Computed values

At the HSE06@PBE level, InAl2BP4 (space group P3m1, trigonal) (uniaxial [0001] strain of +1.5%) shows a calculated band gap of 0.96 eV.